Simulation summary

Ge, substitutional Cr atom, at the measured lattice, charge 0, spin 1, about Td symmetry, nucleus: Cr with 4 Ge at 2.47 to 2.48 Å, part of the defect and with the most spin | hybrid DFT (HSE06) (remark: not checked against measurements; may be spin-contaminated) | ⁵³Cr quadrupole coupling constant 0.00 MHz
C in Fd-3m, Cr on C's site, charge 0, spin 1, about Td symmetry, nucleus: Cr with 12 C at 1.78 to 2.57 Å, part of the defect and with the most spin | r2SCAN on HSE06 geometries (remark: not checked against measurements) | ⁵³Cr quadrupole coupling constant 0.00 MHz
MgO in Fm-3m, Cr on Mg's site, charge +2, spin 1, about C2h symmetry, nucleus: Cr with 6 O at 1.92 to 1.99 Å, part of the defect and with the most spin | PBEsol on HSE06 geometries (remark: not checked against measurements) | ⁵³Cr quadrupole coupling constant 28.2 MHz